Computed values

When PdAg$_{2}$I$_{6}$ [P-31m] is calculated with PET-MAD-S 1.6 (machine-learned potential), the K$_{0}$ is 39 GPa.

We ran GGA-PBEsol on Au$_{2}$In$_{3}$Sn [P-4m2] and found that its K$_{0}$ is 71 GPa.